DFT results

Calculations on Mg2Cd2HgTe5 (R3m) with r²SCAN+SOC yield a theoretical smallest direct gap of 0.658 eV.